cubic Sc-Nb-Co compound ScNbCo₄ (F4̄3m) (+1% equibiaxial strain in (110)) was studied in PBEsol, where its lowest zone-centre optic mode frequency (negative when imaginary) equals 75.62 cm-1. Within PBEsol+SOC, tetragonal Zr₂Si₃C₄Ge (I4̄m2) is found to have a density of states N(E) averaged over approximately E_F ± 0.2 eV of 0.165 states/eV per atom.